Simulation summary

formula	symmetry	case	functional	remark	result
amorphous In-Zn-O with In:Zn = 2:1	-	O atom (bonded to 4 In; 3.94 Å from the defect) at interstitial H (charge +1; as a hydroxyl; nearest metals Zn at 2.4 Å, Zn at 2.5 Å, In at 2.6 Å, In at 2.7 Å and In at 2.9 Å)	LAK on r²SCAN geometries	such values missed their lab check; a learned potential made the glass	C_Q (e²qQ/h) of ¹⁷O 1.42 MHz
neutral Ge atom interacting with a neutral Ta atom in vacuum	-	lowest state identified, spin-unrestricted SCF	scalar-relativistic MP2	unlike r2SCAN's	twice the total spin projection (2S_z) at 1.6 Å 1; twice the total spin projection (2S_z) at 1.8 Å 1; twice the total spin projection (2S_z) at 2 Å 1; twice the total spin projection (2S_z) at 2.2 Å 1
amorphous mixed oxide of indium, gallium and zinc in the atomic proportions 3:1:2	-	O atom (bonded to 3 In; to 3 In and 1 Zn without the defect; 2.51 Å from the defect) at an O vacancy (charge 0; the missing O was bonded to 2 In and 1 Ga; nearest metals Ga at 1.5 Å, In at 1.8 Å, In at 2.5 Å, Ga at 3.4 Å and Zn at 3.5 Å)	r2SCAN	not checked against measurements; a learned potential made the glass; with the core hole its sign may differ	initial-state O 1s core-level shift (CLS) from the mean O binding energy in the defect-free film -0.30 eV; initial-state O 1s core-level binding energy shift relative to the same atom in the defect-free structure 0.21 eV
alpha-aluminium oxide	R-3c, no. 167	nearest-neighbor Si_Al–V_O pair, charge -2, spin 1/2, about C1 symmetry, nucleus: Al with 5 O at 1.79 to 2.16 Å, 2.33 Å from the atom with the most spin	PBEsol on HSE06 geometries	-	²⁷Al C_Q -14.1 MHz; local spin population from Voronoi analysis 0.050 electrons
the Σ5 (430)/(100)[001] asymmetric tilt grain boundary in fcc Rh	-	-	RPBE	the same calculation in r2SCAN missed its lab check	specific grain boundary energy 1.441 J/m2
tungsten carbide (WC)	P-6m2, no. 187	Mn diffusion via vacancies, replacing tungsten, with a tungsten-site vacancy as its partner	PBEsol on r²SCAN geometries	-	μ(Mn) at the transition state 0.74 Bohr magnetons
neutral Ne atom interacting with a neutral Hg atom in vacuum	-	b = 0 trajectory on the lowest electronic state found, as a function of relative translational energy	scalar-relativistic ωB97M-V	not checked against measurements	r_min(E = 1 eV) 2.184 Å; r_min(E = 3 eV) 1.879 Å; r_min(E = 10 eV) 1.560 Å; r_min(E = 30 eV) 1.291 Å; r_min(E = 100 eV) 1.005 Å; r_min(E = 300 eV) 0.759 Å
gas-phase dissociative electron attachment e⁻ + MoO(OMe) → MoO⁻ + OCH3	-	-	B2GP-PLYP-D3(BJ)//ωB97X-D3(BJ)	not checked against measurements; a ground state's spin is unsure	0 K thermochemical threshold energy 3.59 eV
CHOH* → CH* + OH* on Pt(111)	-	-	harmonic transition-state theory on optB88-vdW//rev-vdW-DF2	the same calculation in rev-vdW-DF2 missed its lab check on barriers	log10 k_f(200 °C) in s⁻¹ 1.8; log10 k_f(300 °C) in s⁻¹ 3.8; log10 k_f(400 °C) in s⁻¹ 5.2; log10 of the reverse reaction rate per site in s⁻¹ at unit coverages and 300 °C 6.0
Sn at the coincidence interface of Mo(001) with TiN(001)	-	substituting on the most compressed Mo site, one solute atom per 0.79 nm², matched at 8:9 surface cells, rotated by 45°, TiN strained by -0.7% and -0.7%	r2SCAN	not checked against measurements; an idealized interface, with no sites tried inside the TiN	segregation energy relative to a substitutional site in bulk Mo (negative = favorable segregation) 0.33 eV
HfMo2	P63/mmc, no. 194	after r2SCAN structural relaxation	PBEsol + Boltzmann transport with a constant mean free path	not checked against measurements	orbital MR (B ⊥ I, Bλ = 100 T nm, three-axis average) 1.9 %; orbital MR (B ⊥ I, Bλ = 1000 T nm, three-axis average) 45 %; longitudinal orbital MR ratio [ρ(B) − ρ(0)]/ρ(0) at Bℓ = 100 T nm, three-axis mean 0.58 %; longitudinal orbital MR ratio [ρ(B) − ρ(0)]/ρ(0) at Bℓ = 1000 T nm, three-axis mean 7.3 %
copper (Cu)	Fm-3m, no. 225	randomly distributed substitutional Ru on Cu sites, N_defects/N_sites = 2.9/100	PBEsol	-	typical nearest-neighbour Ru–Ru separation 3.94 Å; typical shortest Ru–Cu distance for each Ru atom 2.54 Å; typical nearest-neighbour Cu–Cu separation 2.51 Å